Relaxed structures from a DFT study of a P vacancy near the interface of Al2O3 on In-terminated InP(001)

They can include metastable forms and reference structures, such as a clean host or a free molecule. Learned potentials proposed many of the starting structures, and made any amorphous part.

A periodic cell (Al58H2In56O98P47, charge +1), relaxed in r2SCAN:
261
Lattice="11.8136 0 0 0 11.8136 0 0.3338 0.4991 31.6408" pbc="T T T"
H 4.208 1.492 0.082
In 6.403 5.587 0.074
O 7.288 10.553 0.177
In 5.609 0.145 0.334
In 0.3 11.657 0.285
In 2.594 2.935 0.388
In 11.08 5.6 0.62
In 8.649 9.12 0.796
In 2.917 8.982 1.022
P 4.422 4.519 1.431
P 7.405 1.595 1.602
P 1.349 7.228 1.721
P 7.444 7.186 1.813
P 10.496 10.42 1.84
P 1.321 1.473 1.97
P 4.527 10.483 2.112
O 10.479 4.446 2.469
In 5.904 3.133 3.059
In 8.931 0.143 3.155
In 3.009 5.966 3.155
In 9.095 5.787 3.28
In 0.11 8.831 3.298
In 6 8.802 3.328
In 2.932 0.119 3.443
In 11.715 3.08 3.394
P 4.541 1.645 4.685
P 1.585 4.495 4.71
P 7.402 4.471 4.677
P 4.447 7.392 4.744
P 7.493 10.416 4.653
P 10.297 1.53 4.803
P 10.389 7.434 4.758
P 1.486 10.372 4.815
In 5.99 11.903 6.134
In 8.834 3.029 6.233
In 3.053 3.065 6.212
In 0.108 5.982 6.197
In 5.987 5.974 6.193
In 3.017 8.921 6.231
In 8.938 8.97 6.193
In 11.829 11.888 6.242
P 10.381 4.523 7.646
P 4.5 10.451 7.645
P 7.399 1.547 7.713
P 1.538 1.585 7.655
P 4.506 4.539 7.7
P 1.534 7.473 7.712
P 7.439 7.5 7.655
P 10.372 10.425 7.723
In 11.871 3.067 9.133
In 8.94 6.039 9.122
In 5.969 8.984 9.137
In 3.019 11.931 9.131
In 5.963 3.069 9.178
In 3.032 6.017 9.164
In 11.87 8.964 9.17
In 8.915 11.925 9.18
P 4.467 1.609 10.635
P 10.405 1.603 10.637
P 1.509 4.578 10.62
P 7.455 4.585 10.613
P 4.507 7.502 10.632
P 10.396 7.495 10.647
P 1.517 10.482 10.619
P 7.43 10.454 10.643
In 2.985 8.978 12.046
In 2.995 3.12 12.074
In 8.951 3.134 12.075
In 11.879 6.047 12.14
In 6.009 6.061 12.124
In 8.919 8.984 12.1
In 5.993 11.99 12.093
In 11.875 11.951 12.137
P 4.469 10.469 13.468
P 1.504 1.707 13.578
P 7.466 1.699 13.552
P 4.488 4.582 13.563
P 10.403 4.572 13.627
P 7.501 7.512 13.639
P 1.524 7.569 13.612
P 10.352 10.475 13.598
In 3.046 12.002 14.886
In 8.931 0.236 15.038
In 3.025 6.065 15.022
In 6.006 9.113 14.951
In 5.956 3.122 15.052
In 11.781 8.975 15.099
In 11.853 3.131 15.155
In 8.965 6.016 15.155
P 4.626 1.439 16.447
P 4.613 7.546 16.432
P 1.413 10.704 16.351
P 7.28 10.735 16.448
P 10.406 1.599 16.642
P 7.425 4.54 16.63
P 1.57 4.66 16.567
P 10.488 7.413 16.733
In 2.987 9.103 17.431
In 8.826 9.105 17.526
In 3.044 2.916 17.649
In 6.342 6.423 17.94
In 0.356 0.424 18.15
In 8.852 2.97 18.129
In 6.033 0.356 18.428
In 0.476 6.159 18.39
O 1.498 7.945 18.355
O 7.293 8.109 18.6
O 1.493 2.038 18.805
O 7.738 1.428 19.144
O 4.411 3.344 19.16
H 9.638 4.014 19.266
O 2.644 10.183 19.276
O 8.584 10.268 19.337
O 3.349 6.028 19.65
Al 1.278 9.02 19.71
O 4.301 0.721 19.772
O 5.592 10.269 19.789
O 0.669 4.642 19.905
Al 7.101 9.324 19.88
O 11.383 9.385 19.943
Al 4.563 4.858 19.981
O 6.048 5.848 19.965
O 11.503 11.825 20.082
Al 1.084 2.961 20.236
Al 10.058 10.694 20.283
Al 3.933 10.883 20.293
O 11.718 7.016 20.64
Al 4.34 2.277 20.739
Al 7.92 1.485 20.942
O 11.377 2.521 21.042
O 6.212 2.245 21.139
Al 3.048 6.866 21.105
O 2.244 8.392 21.08
O 2.551 2.99 21.239
O 9.482 0.514 21.319
Al 0.42 5.559 21.379
O 7.117 8.287 21.376
Al 6.154 6.768 21.51
Al 10.936 8.397 21.475
O 4.713 4.084 21.59
O 9.546 9.595 21.585
Al 11.336 0.823 21.729
O 8.493 3.132 21.691
O 3.132 10.736 21.969
Al 10.215 3.334 22.14
Al 6.66 3.751 22.108
O 2.084 5.723 22.133
O 4.495 6.987 22.121
O 7.272 12.058 22.175
O 4.232 1.263 22.364
O 10.895 4.968 22.393
O 6.895 5.516 22.547
O 1.169 0.98 22.553
Al 3.027 4.136 22.588
Al 8.43 8.64 22.639
O 0.308 9.152 22.64
Al 2.125 9.337 22.588
O 9.823 7.46 22.654
Al 5.914 1.187 22.808
Al 2.798 0.412 22.989
Al 8.906 11.638 23.015
O 10.792 11.569 23.201
O 10.882 2.473 23.532
O 6.484 2.786 23.587
Al 10.233 6.087 23.643
O 1.552 3.815 23.778
O 2.831 8.196 23.777
O 8.484 10.07 23.816
Al 0.931 2.142 23.934
O 4.079 4.841 23.869
Al 3.728 6.641 23.903
Al 11.739 10.319 23.928
O 7.557 7.787 24.038
O 8.769 1.181 24.247
Al 7.254 6.067 24.217
O 1.744 10.431 24.218
O 2.721 1.344 24.533
O 8.918 5.255 24.465
O 6.073 0.558 24.582
O 11.663 6.44 24.648
Al 7.261 1.852 24.84
Al 1.127 5.172 24.897
O 5.208 6.885 24.858
Al 10.224 1.79 25.162
Al 2.343 9.072 25.237
Al 8.172 9.052 25.224
O 12.001 1.544 25.421
Al 4.967 4.817 25.402
O 2.544 6.054 25.408
O 10.954 9.652 25.358
O 6.742 4.905 25.458
O 6.305 9.676 25.652
O 9.417 7.668 25.79
Al 8.458 4.224 25.938
Al 11.355 7.86 25.913
Al 3.639 1.593 26.018
Al 5.326 8.244 25.974
Al 5.982 11.381 26.024
O 4.551 3.175 26.134
O 10.15 3.434 26.114
O 7.761 2.592 26.327
O 3.694 8.867 26.339
O 1.215 8.439 26.409
O 0.982 4.409 26.511
O 9.706 0.587 26.605
O 4.505 12.011 26.738
O 8.57 9.853 26.823
Al 10.287 10.638 26.792
Al 0.754 1.119 26.978
O 4.416 5.554 27.058
Al 2.527 5.267 27.187
O 6.474 7.606 27.238
O 0.293 11.301 27.164
O 2.365 1.642 27.29
Al 9.361 6.709 27.253
O 11.107 6.665 27.315
Al 11.399 3.728 27.357
O 6.856 12.149 27.393
O 8.617 5.153 27.488
Al 8.339 1.31 27.691
Al 2.631 8.242 27.791
Al 4.728 3.831 27.87
Al 7.62 8.832 27.943
O 11.554 2.083 28.109
O 1.908 6.611 28.224
O 10.844 9.532 28.206
Al 5.465 6.482 28.327
O 3.016 3.975 28.383
Al 5.321 0.612 28.519
O 6.087 4.777 28.6
O 8.806 7.686 28.586
O 4.244 7.858 28.58
Al 0.481 10.418 28.647
O 4.829 2.297 28.676
Al 12.056 6.351 28.779
O 2.061 9.651 28.844
Al 3.018 2.087 28.921
O 8.365 2.749 28.926
Al 7.769 4.407 28.889
O 11.667 4.581 28.952
O 6.714 9.683 29.159
O 9.093 12.148 29.17
O 3.634 12.096 29.299
Al 10.704 1.084 29.378
Al 10.117 8.519 29.458
Al 5.346 8.665 29.749
O 11.387 7.439 29.946
O 11.881 11.67 29.857
O 6.388 12.17 29.927
O 6.067 7.075 30.01
Al 3.049 10.643 30.011
Al 7.827 11.014 30.052
O 1.87 2.388 30.246
Al 0.449 3.492 30.289
O 9.177 9.655 30.357
O 8.058 4.825 30.594
O 10.835 2.362 30.659
O 4.289 9.595 30.721
In 8.797 2.901 31.127
O 1.042 4.57 31.53
O 2.136 10.837 31.481

A periodic cell (Al58H2In56O98P47, charge +3), relaxed in HSE06:
261
Lattice="11.8136 0 0 0 11.8136 0 0.3338 0.4991 31.6408" pbc="T T T"
H 4.202 1.502 0.007
In 6.39 5.548 0.048
O 7.32 10.544 0.157
In 5.658 0.065 0.342
In 2.777 2.737 0.341
In 0.286 11.652 0.286
In 11.672 5.792 0.557
In 8.661 9.145 0.806
In 2.925 9.029 0.976
P 4.408 4.51 1.406
P 7.368 1.605 1.566
P 7.453 7.187 1.755
P 1.273 1.54 1.917
P 1.362 7.347 1.868
P 10.473 10.469 1.853
O 10.577 4.853 2.128
P 4.497 10.506 2.123
In 5.901 3.154 3.05
In 8.9 0.204 3.15
In 11.668 3.283 3.199
In 3.063 5.911 3.177
In 9.074 5.894 3.271
In 6.03 8.843 3.327
In 2.896 0.202 3.43
In 11.826 8.966 3.401
P 7.423 4.504 4.621
P 7.49 10.467 4.642
P 4.525 1.69 4.663
P 10.3 1.697 4.659
P 1.526 4.542 4.662
P 4.445 7.435 4.69
P 10.366 7.468 4.782
P 1.49 10.449 4.813
In 5.968 0.133 6.136
In 11.803 0.203 6.181
In 3.014 3.098 6.188
In 8.838 3.08 6.222
In 0.097 6.025 6.224
In 5.99 6.008 6.164
In 3.016 8.964 6.226
In 8.905 9.021 6.219
P 1.516 1.638 7.635
P 4.485 4.581 7.641
P 10.37 4.563 7.636
P 7.415 7.532 7.636
P 4.492 10.488 7.625
P 7.398 1.594 7.67
P 1.533 7.521 7.687
P 10.371 10.514 7.655
In 3 0.154 9.12
In 5.946 3.111 9.147
In 11.856 3.111 9.144
In 8.922 6.075 9.124
In 5.953 9.018 9.141
In 11.857 9.034 9.138
In 8.903 0.156 9.168
In 3.029 6.054 9.154
P 4.458 1.647 10.596
P 10.392 1.637 10.618
P 1.508 4.616 10.599
P 7.436 4.613 10.588
P 4.494 7.534 10.616
P 10.389 7.55 10.602
P 1.507 10.519 10.597
P 7.424 10.491 10.614
In 2.972 9.011 12.042
In 5.976 0.208 12.075
In 2.986 3.146 12.065
In 8.929 3.16 12.069
In 5.996 6.088 12.118
In 11.867 6.094 12.116
In 8.908 9.016 12.089
In 11.862 11.985 12.131
P 4.46 10.502 13.45
P 7.45 1.718 13.534
P 4.481 4.602 13.544
P 1.502 1.726 13.561
P 10.394 4.608 13.588
P 7.49 7.541 13.616
P 1.513 7.595 13.593
P 10.345 10.501 13.576
In 5.989 9.136 14.941
In 3.037 12.021 14.894
In 8.911 0.246 15.024
In 5.944 3.141 15.045
In 3.016 6.083 15.006
In 11.841 3.163 15.125
In 8.96 6.041 15.137
In 11.773 9.008 15.087
P 4.627 1.455 16.443
P 4.599 7.562 16.413
P 1.408 10.718 16.357
P 7.276 10.739 16.443
P 1.57 4.665 16.547
P 10.389 1.63 16.599
P 7.422 4.561 16.608
P 10.487 7.431 16.706
In 2.961 9.094 17.431
In 8.804 9.091 17.517
In 3.038 2.92 17.649
In 6.321 6.425 17.933
In 0.318 0.464 18.122
In 8.826 2.965 18.112
In 6.035 0.348 18.432
In 0.479 6.15 18.378
O 1.487 7.935 18.37
O 7.279 8.099 18.594
O 1.481 2.05 18.792
O 7.736 1.417 19.146
O 4.395 3.331 19.169
H 9.608 3.986 19.266
O 2.678 10.139 19.288
O 8.607 10.224 19.337
O 3.35 6.011 19.667
Al 1.297 9.003 19.734
O 4.315 0.701 19.776
O 5.619 10.268 19.805
O 0.658 4.636 19.901
Al 7.113 9.303 19.887
Al 4.56 4.84 19.994
O 6.041 5.834 19.956
O 11.417 9.384 20.001
O 11.479 11.827 20.043
Al 1.086 2.958 20.235
Al 10.071 10.662 20.289
Al 3.953 10.862 20.302
Al 4.346 2.262 20.738
O 11.708 7.001 20.654
Al 7.936 1.467 20.945
O 6.224 2.228 21.145
O 11.39 2.504 21.06
Al 3.048 6.846 21.117
O 2.249 8.372 21.107
O 2.548 2.975 21.247
O 9.494 0.487 21.331
Al 0.417 5.546 21.378
O 7.127 8.258 21.384
Al 6.161 6.74 21.502
Al 10.949 8.38 21.501
O 4.718 4.062 21.599
O 9.548 9.572 21.6
Al 11.342 0.795 21.713
O 8.507 3.11 21.702
O 3.133 10.721 21.984
Al 6.675 3.726 22.11
O 2.081 5.703 22.144
O 4.504 6.965 22.127
Al 10.227 3.313 22.152
O 7.291 12.047 22.189
O 4.245 1.25 22.362
O 10.911 4.947 22.417
O 6.905 5.493 22.547
O 1.169 0.957 22.556
Al 3.025 4.122 22.59
Al 2.129 9.32 22.611
O 9.833 7.442 22.687
Al 8.436 8.611 22.651
O 0.315 9.113 22.681
Al 5.928 1.173 22.799
Al 2.809 0.413 22.97
Al 8.923 11.602 23.014
O 10.807 11.539 23.209
O 10.887 2.458 23.553
O 6.502 2.762 23.59
Al 10.25 6.065 23.662
O 1.56 3.789 23.803
O 2.844 8.168 23.793
O 8.498 10.038 23.836
Al 0.926 2.117 23.932
O 4.07 4.836 23.875
Al 3.754 6.629 23.881
Al 11.742 10.286 23.95
O 7.563 7.759 24.067
Al 7.281 6.034 24.212
O 8.785 1.133 24.268
O 1.738 10.384 24.255
O 2.725 1.316 24.53
O 8.931 5.229 24.484
O 6.079 0.536 24.59
O 11.655 6.408 24.712
Al 7.277 1.818 24.828
Al 1.137 5.146 24.911
O 5.197 6.862 24.888
Al 10.23 1.753 25.159
Al 8.19 9.023 25.241
Al 2.349 9.03 25.25
O 12.003 1.505 25.429
Al 4.96 4.832 25.406
O 10.969 9.624 25.405
O 6.743 4.89 25.462
O 2.545 6.021 25.454
O 6.328 9.656 25.701
O 9.427 7.638 25.825
Al 8.452 4.192 25.936
Al 3.644 1.588 26.003
Al 11.362 7.837 25.953
Al 5.331 8.226 25.988
Al 5.988 11.367 26.03
O 4.539 3.179 26.14
O 10.138 3.384 26.13
O 7.757 2.557 26.326
O 1.233 8.4 26.442
O 3.698 8.847 26.362
O 0.96 4.404 26.535
O 9.713 0.551 26.639
Al 10.296 10.596 26.828
O 4.522 12.022 26.75
O 8.602 9.806 26.869
Al 0.755 1.075 26.977
O 4.413 5.545 27.089
Al 2.515 5.255 27.198
O 12.065 11.274 27.23
O 2.363 1.61 27.28
Al 11.395 3.672 27.343
Al 9.349 6.681 27.273
O 6.464 7.588 27.273
O 11.09 6.72 27.434
O 6.861 12.114 27.419
O 8.624 5.118 27.494
Al 8.338 1.284 27.671
Al 2.62 8.214 27.796
Al 4.724 3.824 27.863
Al 7.625 8.795 27.962
O 11.581 2.049 28.131
Al 5.45 6.463 28.34
O 1.883 6.584 28.291
O 10.9 9.425 28.299
O 3.009 3.954 28.379
Al 5.318 0.613 28.508
O 6.081 4.764 28.626
O 8.794 7.631 28.633
O 4.225 7.837 28.605
O 4.828 2.296 28.687
Al 0.48 10.393 28.697
Al 12.043 6.265 28.83
Al 3.017 2.087 28.891
O 8.344 2.722 28.928
Al 7.763 4.39 28.884
O 11.624 4.524 28.944
O 2.055 9.625 28.875
O 6.734 9.649 29.189
O 9.087 12.126 29.193
O 3.63 12.097 29.295
Al 10.703 1.051 29.368
Al 10.116 8.419 29.513
Al 5.34 8.647 29.745
O 11.87 11.651 29.897
O 6.366 12.14 29.941
O 6.043 7.057 30.031
Al 3.053 10.645 29.99
Al 7.826 10.988 30.03
O 11.299 7.2 30.194
O 1.9 2.405 30.255
Al 0.437 3.445 30.257
O 9.21 9.593 30.392
O 8.073 4.795 30.6
O 10.824 2.333 30.659
O 4.285 9.59 30.717
In 8.756 2.826 31.063
O 1.004 4.615 31.426
O 2.134 10.849 31.464

A periodic cell (Al58H2In56O98P47, charge +2, net moment 1 μB), relaxed in HSE06:
261
Lattice="11.8136 0 0 0 11.8136 0 0.3338 0.4991 31.6408" pbc="T T T"
H 4.182 1.507 0.063
In 6.378 5.566 0.063
O 7.306 10.537 0.167
In 5.644 0.092 0.35
In 0.276 11.612 0.312
In 2.693 2.808 0.372
In 11.412 5.729 0.644
In 8.654 9.111 0.787
In 2.929 9.002 0.989
P 4.412 4.503 1.432
P 7.389 1.594 1.582
P 7.452 7.171 1.787
P 1.391 7.287 1.833
P 1.283 1.488 1.946
P 10.472 10.412 1.865
P 4.512 10.488 2.121
O 10.528 4.632 2.331
In 5.901 3.131 3.06
In 8.912 0.159 3.159
In 3.053 5.924 3.191
In 11.685 3.166 3.306
In 9.08 5.83 3.297
In 6.019 8.811 3.329
In 2.91 0.153 3.437
In 0.07 8.88 3.366
P 10.296 1.6 4.737
P 4.529 1.656 4.678
P 1.556 4.503 4.696
P 7.408 4.474 4.659
P 4.459 7.408 4.731
P 7.488 10.431 4.654
P 10.378 7.441 4.783
P 1.49 10.405 4.822
In 5.976 0.102 6.139
In 11.817 0.131 6.217
In 8.836 3.043 6.235
In 3.033 3.071 6.207
In 0.104 5.991 6.218
In 5.993 5.982 6.191
In 3.018 8.935 6.234
In 8.922 8.988 6.212
P 10.375 4.533 7.647
P 4.496 10.461 7.641
P 1.527 1.603 7.652
P 7.396 1.561 7.695
P 4.495 4.551 7.675
P 1.535 7.489 7.702
P 7.43 7.508 7.654
P 10.372 10.463 7.693
In 11.864 3.082 9.143
In 8.933 6.048 9.128
In 5.962 8.994 9.143
In 3.009 11.941 9.129
In 5.954 3.082 9.165
In 3.03 6.029 9.162
In 11.864 8.992 9.154
In 8.908 11.94 9.177
P 4.462 1.621 10.617
P 10.397 1.613 10.629
P 1.508 4.59 10.612
P 7.445 4.591 10.602
P 4.5 7.512 10.627
P 10.393 7.518 10.625
P 1.512 10.493 10.61
P 7.426 10.467 10.631
In 2.979 8.99 12.046
In 2.99 3.126 12.07
In 8.938 3.139 12.073
In 6.002 6.068 12.12
In 11.874 6.067 12.126
In 8.914 8.994 12.094
In 5.983 12 12.084
In 11.869 11.963 12.132
P 7.455 1.702 13.543
P 4.462 10.483 13.46
P 1.504 1.709 13.569
P 4.485 4.585 13.551
P 10.398 4.588 13.603
P 7.493 7.522 13.625
P 1.518 7.578 13.602
P 10.349 10.483 13.584
In 5.995 9.121 14.943
In 3.041 12.007 14.894
In 5.95 3.128 15.047
In 3.022 6.069 15.009
In 8.918 12.045 15.025
In 11.847 3.146 15.131
In 8.963 6.026 15.14
In 11.779 8.992 15.089
P 4.627 1.446 16.446
P 4.603 7.551 16.418
P 1.408 10.71 16.358
P 7.277 10.731 16.442
P 10.392 1.617 16.607
P 7.422 4.552 16.613
P 1.573 4.656 16.55
P 10.489 7.421 16.71
In 2.967 9.09 17.428
In 8.81 9.088 17.514
In 3.042 2.915 17.652
In 6.326 6.422 17.934
In 0.326 0.457 18.125
In 8.829 2.96 18.11
In 6.033 0.348 18.429
In 0.482 6.148 18.373
O 1.491 7.933 18.363
O 7.282 8.1 18.589
O 1.483 2.048 18.795
O 7.73 1.42 19.143
O 4.397 3.337 19.168
H 9.616 3.983 19.26
O 2.677 10.144 19.28
O 8.605 10.232 19.328
O 3.35 6.016 19.663
Al 1.294 9.003 19.724
O 4.313 0.708 19.774
O 5.616 10.274 19.793
O 0.658 4.64 19.897
Al 7.112 9.308 19.876
Al 4.559 4.846 19.993
O 6.04 5.839 19.956
O 11.413 9.389 19.98
O 11.483 11.83 20.047
Al 1.086 2.962 20.235
Al 10.068 10.672 20.282
Al 3.95 10.87 20.296
O 11.716 7.01 20.646
Al 4.345 2.267 20.741
Al 7.929 1.477 20.942
O 6.219 2.238 21.142
O 11.388 2.511 21.054
Al 3.048 6.853 21.115
O 2.25 8.38 21.096
O 2.55 2.984 21.243
O 9.487 0.497 21.319
Al 0.417 5.553 21.374
O 7.123 8.267 21.373
Al 6.157 6.75 21.503
Al 10.948 8.388 21.489
O 4.717 4.069 21.598
O 9.549 9.576 21.584
Al 11.341 0.804 21.711
O 8.504 3.119 21.693
O 3.134 10.731 21.972
Al 10.224 3.321 22.147
Al 6.671 3.736 22.109
O 2.08 5.71 22.137
O 4.501 6.973 22.123
O 7.286 12.06 22.186
O 4.243 1.254 22.364
O 10.903 4.957 22.4
O 6.905 5.503 22.541
O 1.17 0.97 22.553
Al 3.025 4.13 22.59
Al 8.434 8.623 22.638
Al 2.129 9.331 22.597
O 9.829 7.449 22.667
O 0.315 9.13 22.663
Al 5.925 1.183 22.806
Al 2.804 0.414 22.979
Al 8.92 11.622 23.01
O 10.804 11.551 23.19
O 10.884 2.473 23.549
O 6.503 2.773 23.588
Al 10.246 6.077 23.647
O 1.558 3.802 23.791
O 2.841 8.185 23.781
O 8.493 10.053 23.814
Al 0.924 2.131 23.93
O 4.075 4.843 23.87
Al 3.739 6.637 23.892
Al 11.744 10.306 23.934
O 7.557 7.775 24.047
Al 7.28 6.05 24.207
O 1.744 10.409 24.229
O 8.788 1.152 24.261
O 2.726 1.33 24.532
O 8.931 5.245 24.474
O 6.084 0.551 24.591
O 11.662 6.427 24.672
Al 7.28 1.834 24.83
Al 1.133 5.162 24.9
O 5.197 6.878 24.875
Al 10.228 1.78 25.169
Al 8.184 9.043 25.224
Al 2.347 9.053 25.237
O 12.002 1.526 25.424
Al 4.966 4.839 25.402
O 2.545 6.042 25.425
O 10.966 9.649 25.379
O 6.746 4.904 25.453
O 6.316 9.674 25.683
O 9.422 7.662 25.794
Al 8.458 4.213 25.939
Al 11.359 7.854 25.921
Al 3.643 1.602 26.011
Al 5.325 8.242 25.98
Al 5.988 11.384 26.035
O 4.546 3.189 26.134
O 10.148 3.417 26.131
O 7.768 2.578 26.32
O 3.693 8.867 26.346
O 1.224 8.426 26.417
O 0.972 4.417 26.52
O 9.711 0.577 26.631
O 4.519 12.033 26.75
O 8.588 9.838 26.834
Al 10.296 10.624 26.81
Al 0.755 1.108 26.977
O 4.415 5.561 27.07
Al 2.52 5.273 27.186
Al 9.352 6.705 27.249
O 12.085 11.301 27.203
O 2.365 1.636 27.284
O 6.462 7.607 27.256
Al 11.405 3.71 27.355
O 11.095 6.697 27.354
O 6.859 12.142 27.416
O 8.618 5.146 27.49
Al 8.34 1.306 27.685
Al 2.621 8.24 27.787
Al 4.725 3.839 27.86
Al 7.616 8.828 27.938
O 11.572 2.075 28.121
O 1.892 6.611 28.247
O 10.87 9.495 28.247
Al 5.451 6.483 28.332
O 3.015 3.978 28.369
Al 5.317 0.628 28.521
O 6.081 4.784 28.61
O 8.793 7.672 28.59
O 4.231 7.859 28.587
O 4.826 2.311 28.684
Al 0.477 10.421 28.677
Al 12.043 6.322 28.79
Al 3.016 2.109 28.902
O 8.342 2.748 28.926
Al 7.761 4.413 28.887
O 2.053 9.651 28.856
O 11.657 4.565 28.95
O 6.722 9.674 29.168
O 9.09 12.157 29.193
O 3.627 12.112 29.301
Al 10.708 1.084 29.378
Al 10.11 8.474 29.469
Al 5.341 8.664 29.739
O 11.873 11.672 29.889
O 6.372 12.16 29.945
O 6.041 7.072 30.026
O 11.318 7.321 30.041
Al 3.048 10.655 29.998
Al 7.827 11.005 30.041
O 1.896 2.44 30.252
Al 0.441 3.493 30.292
O 9.189 9.629 30.364
O 8.054 4.81 30.603
O 10.819 2.372 30.654
O 4.285 9.6 30.712
In 8.759 2.857 31.08
O 1.004 4.601 31.517
O 2.132 10.833 31.473
